Computed values

1. Si(100)-(2×1):Cl with one Cl per dimer atom, reaction MoO2Cl2 → MoOCl* + O* + Cl* (in which further bonds part too, opening one of the surface's Si-Si bonds, with one of its O inserted into a bond of the surface), A = 1.18 nm², P = 10 Pa: transition-state theory on HSE06-D3(BJ)//r²SCAN+rVV10 (remark: r2SCAN+rVV10 missed its lab check on sticking probabilities; a lower path may exist; a structure isn't fully relaxed; its electronic state is in doubt; other bonds change too; the saddle may be that of another motion; with estimated vibrations) log10 of the rate constant of the reaction from the adsorbed state in s⁻¹ (250 °C) 0.8
2. (100)-oriented TiO2/SiO2 superlattice in the rutile structure, 2 and 1 cation planes in turn, stress-free, space group Pnnm, the ideal rutile cell's axes, single domain at 0 K and fixed strain: PBEsol (remark: the same calculation in r2SCAN+rVV10 missed its lab check; undoped rutile TiO2 comes out much too soft) permittivity between fields of ±1 MV/cm (normal to the layers) 32.1, polarization induced by 1 MV/cm (normal to the layers) 2.76 μC/cm², energy density stored at 1 MV/cm (normal to the layers) 1.37 J/cm³
3. one Ta atom filling a single Rh vacancy 2.3 Å beneath the Al/Rh-terminated (110) facet of RhAl: rev-vdW-DF2 (remark: this method missed its lab check on pure metals) substitution energy (Ta taken from solid Ta, Rh returned to solid Rh) 2.56 eV, segregation energy (from the like site 4.3 Å deep, negative if this site is favored) -1.00 eV
4. amorphous InGaZnO4 generated with a cooling rate of 270 K/ps, In atom (bonded to 6 O at 2.13 to 2.24 Å), undefected host, quenched structure no. 4: r²SCAN with semicore states (remark: such values missed their lab check, which had only other elements; a learned potential made the glass) quadrupole coupling C_Q of ¹¹⁵In -157 MHz
5. reaction MoH2(EtCp)2* + O* → MoH2(cyclo[C(CH2CH2)CHCHCHCH])(EtCp)* + OH* on Mo(110): rev-vdW-DF2 (remark: this method puts whole depositions too far uphill) reaction energy (each species adsorbed separately) 0.64 eV
6. an adlayer of N(CH3)2 on Al-terminated Al3Ta(110), 1.4 nm² cell: RPBE//rev-vdW-DF2 (remark: not checked against measurements) mean formation energy per adsorbate (0.7 per nm², against CH4(g), NH3(g) and H2(g)) 1.62 eV, mean formation energy per adsorbate (1.4 per nm², against CH4(g), NH3(g) and H2(g)) 1.66 eV, mean formation energy per adsorbate (2.2 per nm², against CH4(g), NH3(g) and H2(g)) 1.73 eV, mean formation energy per adsorbate (2.9 per nm², against CH4(g), NH3(g) and H2(g)) 1.84 eV, mean formation energy per adsorbate (3.6 per nm², against CH4(g), NH3(g) and H2(g)) 1.96 eV, mean formation energy per adsorbate (4.3 per nm², against CH4(g), NH3(g) and H2(g)) 2.09 eV
7. Pd5HgSe in P4/mmm, r2SCAN structure: HSE06 + Boltzmann transport with a constant mean free path (remark: the same calculation in r2SCAN missed its lab check; a component's sign depends on the scattering that is assumed) ordinary weak-field Hall coefficient at 295 K (negative if electron-like) (field along a) 9.99 ×10⁻¹⁰ m³/C, ordinary weak-field Hall coefficient at 295 K (negative if electron-like) (field along c) 0.191 ×10⁻¹⁰ m³/C, ordinary weak-field Hall coefficient at 295 K (negative if electron-like) (averaged over directions) 6.72 ×10⁻¹⁰ m³/C
8. C–Cl pair (neutral atoms, isolated), ΔE = E_pair − ΣE_atom, lowest electronic state identified: scalar-relativistic Hartree-Fock (remark: not checked against measurements) interaction energy (0.8 Å apart) 70.55 eV, interaction energy (0.9 Å apart) 40.23 eV, interaction energy (1 Å apart) 21.80 eV, interaction energy (1.1 Å apart) 10.90 eV, interaction energy (1.2 Å apart) 4.577 eV, interaction energy (1.3 Å apart) 1.008 eV
9. a-Ga2O3, O atom (bonded to 3 Ga; 2.93 Å from the defect) at an O vacancy holding one H (charge +1; as H on metal; the missing O was bonded to 3 Ga; nearest metals Ga at 1.7 Å, Ga at 2.5 Å, Ga at 2.6 Å, Ga at 3.6 Å and Ga at 3.6 Å): HSE06 on r²SCAN geometries (remark: such values missed their lab check; a learned potential made the glass; includes a lasting rearrangement of the glass) quadrupole coupling C_Q of ¹⁷O 4.17 MHz
10. Ru self-diffusion along the Σ7 (21-30)[0001] symmetric tilt grain boundary in hcp Ru: r²SCAN (remark: this method missed its lab check; may depend on the cell's width) migration barrier of the Ru self-interstitial (along [4-510]) 2.84 eV
11. second intermediate in Si–Sn bond cleavage of SiH3-SnH3 (SiGeSn cluster model) by HF in water, 3 further explicit waters, etchant at 1 mol/L, associative path; at this point: with the bond broken and a new group on the center: ωB97M-V/SMD//B3LYP-D4 intrinsic atomic orbital charge on the central Si 1.08 e, intrinsic atomic orbital charge on the leaving Sn -0.18 e, Si-F Wiberg bond order (new bond) 0.57
12. β-Si3N4(0001) with 6.0 OH and 6.0 NH per nm², acetic acid adsorbed, 1.50 nm² cell: r²SCAN+rVV10 (remark: the slab has a lower form) shortest distance from the molecule's O to the surface's H 1.70 Å, shortest distance from the molecule's H to the surface's O 1.84 Å, net Bader charge of the adsorbed molecule 0.01 e
13. Si0.5Ge0.5(100)-(2×1), with one H on each dimer atom, F atom (in F2N; bonded to N; one of 2 alike) of reacted NF3 (split into F2N (on Ge) and F (on Si)), coverage 0.82 per nm²: r²SCAN on r²SCAN+rVV10 geometries (remark: one random arrangement of the alloy; other products may be lower; less sure, as electrons probably drifted into a level that the hole pulls down) Bader charge of F (with the core hole, counting its charge) 0.15 e, adsorbate's gain of Bader electrons with the core hole (which overstates the charge transfer) 0.37
14. NH3-facilitated splitting of the Si–N linkage of Si(NHSiH3)2F-NHSiH3 (a molecular model of silicon nitride) by water in aqueous media, 1 M etchant, 3 more waters treated explicitly, associative channel: PBE0-D3(BJ)/SMD//B3LYP-D4 (remark: this method missed its lab check) Gibbs energy of the product complex relative to the separated reactants (25 °C) -10.8 kJ/mol
15. Ba-doped, O-deficient tetragonal HfO2 (P42/nmc) with Ba on 3.12% of cation sites and compensating vacancies on 1.56% of O sites, on a (111) polar-phase template at -2% epitaxial strain, in its own energetically favored orientation, one Hf31BaO63 quasirandom configuration: r²SCAN+rVV10 (remark: this method missed its lab check; the tetragonal cell is distorted, and is tetragonal only on average) mean static permittivity (at fixed strain) 26.3, static permittivity normal to the film (at fixed strain, with its fourfold axis at about 55° to the film's normal) 27.8, lowest principal static permittivity (at fixed strain) 19.9, middle principal static permittivity (at fixed strain) 27.7, highest principal static permittivity (at fixed strain) 31.1
16. amorphous Ga-Zn oxide (Ga:Zn = 1:2), O atom (bonded to 1 Ga and 2 Zn; to 1 Ga and 3 Zn without the defect; 3.48 Å from the defect) at an O vacancy (charge +2; the missing O was bonded to 1 Ga and 2 Zn; nearest metals Zn at 2.5 Å, Zn at 2.5 Å, Ga at 2.9 Å, Ga at 3.1 Å and Ga at 3.4 Å): LAK on r²SCAN geometries (remark: such values missed their lab check; a learned potential made the glass; includes a lasting rearrangement of the glass) quadrupole coupling C_Q of ¹⁷O 3.11 MHz